crystal	theory	log base 10 of the area-specific contact resistance in Ω cm²
B dopant occupying void site 3, surrounded by 3 Ti, 4 Ge and 1 Si atoms, in the film of amorphous-Ti₀.₅₀(Si,Ge)0.50-on-Si₀.₅Ge₀.₅ contact sample 16	a tunnelling model on HSE06 + spin-orbit coupling	-9.15
S for Ge in the film (site 2, with 2 Ni and 3 Ge as neighbours) at a contact of amorphous Ni0.50Ge0.50 on Ge, sample 3	a tunnelling model on HSE06 + spin-orbit coupling	-9.15